First-principles data

LDA (VWN) run on C11b Cr2Al finished: D(E) averaged from about 0.2 eV below to about 0.2 eV above EF = 0.887 states/eV per atom, mean magnitude of the group velocity on the Fermi surface = 2.611 10⁵ m/s